DFT results

Task: estimate the hybrid DFT (HSE06) result for WCuAl (Imma).
Answer: DOS within ~0.2 eV of EF 0.206 states/eV per atom

Q: What does mTASK give for C3H5N5 (P21/c) (under 1 GPa pressure)?
A: The computed direct gap Eg,dir is 4.660 eV.

Task: estimate the DFT (LDA) result for MgAg5 (P-62m).
Answer: DOS within ~0.2 eV of EF 0.283 states/eV per atom

Q: What does PET-MAD-S 1.6 (machine-learned potential) give for ZnInN (P4/nmm) (remark: doubtful: it includes the strain energy of another functional's geometry)?
A: The ΔHf is 0.22 eV per atom.

Q: What does HSE06+D3(BJ) give for C10H4Cl5NO2S (P-1)?
A: The computed direct gap Eg,dir is 3.342 eV.

Q: What does DFT (LDA) give for Sr2AlNbO6 (Fm-3m)?
A: The computed bandgap energy is 3.15 eV.

Q: What does HSE06+D3(BJ) give for Sn2VReS8 (Imm2)?
A: The ΔHf is -0.51 eV per atom.

Task: estimate the HSEsol result for CaMgZn2Al2 (P-3m1).
Answer: computed bandgap energy 0.00 eV

Task: estimate the v2-sregTM result for CuAlC4N4 (P-43m).
Answer: electron effective mass 2.69 mₑ

Task: estimate the optB86b-vdW result for C7H5Br2NO2 (P-1) (-1% strain applied along the [001] axis).
Answer: computed direct gap Eg,dir 2.727 eV

Q: What does DFT (r2SCAN) give for VW3Se6Te2 (P-6m2)?
A: The degree of spin polarisation around EF is -31.31 % and the highest spin magnetic moment among all atomic sites is 0.987 μ_B.

Q: What does DFT (r2SCAN) give for BaPdNiAl5 (Imm2)?
A: The V/N is 19.1 Å³/atom.

Q: What does DFT-PBEsol give for Zr3Bi2As (Cmcm)?
A: The θD^el is 309.4 K.

Task: estimate the DFT-PBEsol result for ordered LaCo2In0.5Ga1.5 (P-4m2) (+0.5% strain applied along the [001] axis).
Answer: V/N 17.3 Å³/atom

Task: estimate the PET-OMAD-S (machine-learned potential) result for Ag2GeSSe2 (Cmc21).
Answer: incompressibility 50 GPa

Task: estimate the G0W0+BSE result for Y2Se3 (P-3m1) (sheared by +2.25% between the [1-100] and [0001] axes).
Answer: median of the energy distribution of optical transitions 4.803 eV

Q: What does DFT (r2SCAN) give for ordered PbS0.5Te0.5 (Pmc21) (remark: doubtful: it relaxed to a cell whose proportions differ from the given one's by over 8%)?
A: The V/N is 37.7 Å³/atom.

Q: What does DFT (r2SCAN) give for La2NiAl4Ge2 (I4/mmm) ((100) plane strained biaxially by -1.2%)?
A: The c-axis length is 19.73 Å, the ρ_calc is 5.501 g/cm^3, the ⟨dNN⟩ is 2.665 Å, the shortest La nearest-neighbour distance is 3.064 Å, the distance from La to its farthest first-shell neighbor is 3.191 Å and the εzz (z normal to the (100) plane) is 0.726 %.

Q: What does DFT (r2SCAN) give for scheelite YNbO4?
A: The a is 5.199 Å, the c-axis length is 10.98 Å, the ρ_calc is 5.502 g/cm^3, the ⟨dNN⟩ is 1.952 Å, the shortest O nearest-neighbour distance is 1.874 Å and the distance from O to its farthest first-shell neighbor is 1.874 Å.
In the lab, it shows a = 5.16, c = 10.91 Å (scheelite) and a density of 5.7 g/cm³ (fergusonite, tetragonal, natural mineral).

Q: What does WC give for Sc2TiO (P63/mmc) ((0001) plane strained biaxially by +1%)?
A: The DOS within ~0.2 eV of EF is 0.896 states/eV per atom.

Task: estimate the AM05 result for CdSiBr6 (R-3).
Answer: V/N 27.5 Å³/atom

Q: What does DFT (r2SCAN) give for Cd3Zn3S4Se2 (C2/m)?
A: The harmonic mean of the directional hole effective masses is 0.459 mₑ.

Task: estimate the r2SCAN50+SOC result for KLiCdSe2 (C2/m).
Answer: computed direct gap Eg,dir 4.707 eV

Q: What does PET-OMat-S (machine-learned potential) give for 211 MAX phase Nb2AlC (sheared by +3.6% between the [1-100] and [11-20] axes)?
A: The elastic strain energy is 6.189 meV per atom and the shear stress τ is 3.757 GPa.